Al(dmap)(CH3)2 adsorbed on Al-terminated NiAl(100), dmap: 1-dimethylamino-2-propoxide; rev-vdW-DF2 (remark: this method missed its lab check on binding energies; some starts fell apart, so it may be short-lived); harmonic free energy of adsorption at 10 Pa (200 °C): -0.71 eV; harmonic free energy of adsorption at 10 Pa (300 °C): -0.39 eV; harmonic free energy of adsorption at 10 Pa (400 °C): -0.08 eV
Al(CH3)3 on θ-CuAl2(101), Al/Cu termination; optB88-vdW//rev-vdW-DF2 (remark: the same calculation in rev-vdW-DF2 missed its lab check on binding energies; some starts fell apart, so it may be short-lived); harmonic free energy of adsorption at 10 Pa (200 °C): 0.41 eV; harmonic free energy of adsorption at 10 Pa (300 °C): 0.67 eV; harmonic free energy of adsorption at 10 Pa (400 °C): 0.93 eV